We ran r2SCAN on reidite (ZrSiO4) (space group I41/a) (temperature: 300) and found that its c-axis lattice thermal conductivity at 300 K from the Boltzmann transport equation with r2SCAN is 12.33 W m-1 K-1. When ZrSiO4 (zircon, I41/amd) is measured, the thermal conductivity is 4.05 W/(m K) (single crystal, along c, 311 K, natural mineral, high vacuum apparatus).
We ran r2SCAN on Sn3Co2Te3 (space group No. 148) (temperature: 300) and found that its c-axis lattice thermal conductivity at 300 K from the Boltzmann transport equation with r2SCAN is 5.31 W m-1 K-1. In the lab, CoSn1.5Te1.5 (alloy, skutterudite) shows a thermal conductivity of 2.8 W/(m K) (298 K, approximate, extrapolated to room temperature).